First-principles data

compound  system  theory  remark  result
unsupported single-layer h-BN containing one N monovacancy (V_N) with a single F atom on it  side-asymmetric relaxed defect, upper side defined by convention  r²SCAN+rVV10  only between two bound sites, not for getting free; leaving the opening costs more  zero-point correction to the barrier to pass through the sheet from where it lands (from above) -0.01 eV
one B atom on free-standing monolayer H-phase WSe₂ with the closest cross-face pair of Se vacancies  -  r²SCAN+rVV10  bonds of the sheet break open; only between two bound sites, not for getting free; leaving the opening costs more  ΔZPE of the barrier for passing through the sheet, from the landing site -0.01 eV